Formula & System & Theory & Remark & Result \\
\hline
am-InGaZnO₄ & Zn atom (bonded to 4 O; 2.35 Å from the defect) at interstitial H (charge -1; as a hydroxyl; nearest metals Zn at 2.3 Å, Zn at 2.5 Å, Zn at 2.6 Å, In at 2.7 Å and Ga at 3.3 Å) & HSE06 on r2SCAN geometries & such values missed their lab check; a learned potential made the glass; it may ionize in a larger cell; metals trap two of the electrons, and in HSE06 such forms are almost never as stable as charge +1 & quadrupole coupling C_Q of ⁶⁷Zn -15.8 MHz \\
amorphous Ga-Zn oxide (Ga:Zn = 5:1) & Zn atom (neighbours O at 1.90, 1.96, 1.97, 2.13 and 2.29 Å; nearest metal Ga at 3.16 Å), defect-free, quenched sample 2 & HSE06 ΔSCF on r2SCAN geometries & not checked against measurements; a learned potential made the glass & core-level Zn 2p binding-energy shift (relative to its element's mean in the defect-free film) -0.46 eV \\
AlFI₂ on the Al/Ir-terminated (110) surface of IrAl & - & rev-vdW-DF2 & some starts fell apart, so it may be short-lived & zero-point energy change on adsorption 0.01 eV; net Bader charge on the adsorbate 0.43 e; work function change on adsorption (one adsorbate per 1.02 nm²) 0.16 eV; highest harmonic wavenumber of the adsorbate 802 cm-1 \\
rearranged, otherwise clean β-Ga₂O₃(010) slab with HCl adsorbed at an areal density of 10.2 nm⁻² & simulation cell with a 1.37 nm² cross-section parallel to the surface & r2SCAN+rVV10 & a rebuilt layer, which a real surface needn't reach & mean Bader charge before the modification (surface Ga bonded to 1 Cl of the added atoms) 1.96 e; mean Bader charge after the modification (surface Ga bonded to 1 Cl of the added atoms) 2.00 e; mean length of the intact back bonds to O before the modification (surface Ga bonded to 1 Cl of the added atoms) 1.954 Å; mean length of the intact back bonds to O after the modification (surface Ga bonded to 1 Cl of the added atoms) 1.976 Å \\
Chevrel phase Mo₆CaS₈ & structure optimized with r2SCAN & LAK & - & product ρλ of resistivity and mean free path (constant mean free path, along a) 41.7 ×10⁻¹⁶ Ω m²; product ρλ of resistivity and mean free path (constant mean free path, along c) 28.8 ×10⁻¹⁶ Ω m²; product ρλ of resistivity and mean free path (constant mean free path, from the conductivity's mean over directions) 36.3 ×10⁻¹⁶ Ω m² \\
two-atom system of uncharged Pt and Pb in free space & lowest-energy state found, ratio of the interatomic potential to the unscreened nuclear repulsion & scalar-relativistic r2SCAN & not checked against measurements; lacks spin-orbit coupling, which matters here & screening function (2 Å apart) -1.54e-05; screening function (2.2 Å apart) -8.37e-05 \\
gaseous GeH3(OtBu)⁻ & doublet, anion of: (tert-butoxy)germane & ωB97X-D3(BJ) & the ion is at best metastable & zero-point energy 3.940 eV \\
amorphous Si3N4 with 4.3 NH2 and 4.3 NH per nm² & reaction [C4H11N]* + MoCl5 → [C4H11N]·MoCl5 at a full inhibitor layer of butylamine (bound by BuNH2 → C4H11N*; 1.7 per nm²), 1.16 nm² cell, gas at 10 Pa & transition-state theory on HSE06-D3(BJ)//r2SCAN+rVV10 & not checked against measurements; an unconfirmed saddle; its edge-sharing tetrahedra may be unusually reactive; its electronic state is in doubt; one patch of a glass that a learned potential made; the slab has a lower form; with estimated vibrations & log10 of the net rate per site in s⁻¹, ignoring competing reactions (250 °C) -5.3; log10 of the net rate per site in s⁻¹, ignoring competing reactions (400 °C) -1.2; log10 of the net rate per site in s⁻¹, ignoring competing reactions (550 °C) 1.4 \\